Within DFT-r2SCAN, FeCo3Ni2 [P-1] is found to have a formation energy of -0.04 eV/atom.
Sr2ScAgTe4 [P2/m] was studied in PET-OMAD-S (machine-learned potential), where its formation energy equals -1.17 eV/atom.
Within DFT (LDA), Ru3Pt5 [P4/mmm] (remark: doubtful: it includes the strain energy of another functional's geometry) is found to have a formation energy of 0.04 eV/atom.
CuAg3TiTe4 [I222] was studied in DFT-HSE06, where its formation energy equals -0.42 eV/atom.